DFT results

transition-state theory on rev-vdW-DF2//r2SCAN+rVV10 predicts that the reaction C6H9* + H2 → BuCCH + H* at a full inhibitor layer of 1-hexyne (bound by BuCCH → C6H9* + ½ H2; 5.6 per nm²) on clean (100)-oriented TiN surface (at a gas pressure of 10 Pa, in a 1.78 nm² simulation cell) (remark: r2SCAN+rVV10 missed its lab check on layers' densities and losses; may be too slow, as its settled product isn't used) has a Arrhenius activation energy of the reaction from the adsorbed state (250 °C) of 0.54 eV, a log10 of the rate constant of the reaction from the adsorbed state in s⁻¹ (250 °C) of 6.9, a log10 of the reverse rate constant in s⁻¹ (250 °C) of 12.0, a Arrhenius activation energy of desorption of the gaseous product (250 °C) of 1.14 eV, a log10 of the rate constant of desorption of the gaseous product in s⁻¹ (250 °C) of 7.4 and a log10 of the reaction probability per collision (250 °C) of -10.7.